When SrBi₂O₆ (P3̄1m) is calculated with r2SCAN, the average Sr Bader charge is 1.71 e, the average Bi Bader charge is 2.59 e and the average O Bader charge is -1.15 e.
We ran r2SCAN on In3Ga3Bi (R-3) and found that its average In Bader charge is 0.20 e, its average Ga Bader charge is -0.13 e and its average Bi Bader charge is -0.20 e.
When Ni₂MnTe₃ (P2₁/m) is calculated with r2SCAN+rVV10, the average Ni Bader charge is -0.04 e, the average Mn Bader charge is 0.85 e and the average Te Bader charge is -0.26 e.
We ran r2SCAN on Y₇Co₆Sn₂₃ (P3̄m1) and found that its average Y Bader charge is 1.57 e, its average Co Bader charge is -0.62 e and its average Sn Bader charge is -0.31 e.
We ran r2SCAN on Sc₂ZnAl₃ (P6₃/mmc) and found that its average Sc Bader charge is 1.36 e, its average Zn Bader charge is -1.36 e and its average Al Bader charge is -0.45 e.
When CaLaTi2O6 (Pc) is calculated with r2SCAN+U, the average Ca Bader charge is 1.61 e, the average La Bader charge is 2.13 e, the average Ti Bader charge is 2.21 e and the average O Bader charge is -1.36 e.
When FePd₉Sb₂ (P4/mmm) is calculated with r2SCAN, the average Fe Bader charge is 0.84 e, the average Pd Bader charge is -0.24 e and the average Sb Bader charge is 0.65 e.
We ran r2SCAN on Al₃Si (Pm3̄m) and found that its average Al Bader charge is 0.56 e and its average Si Bader charge is -1.68 e.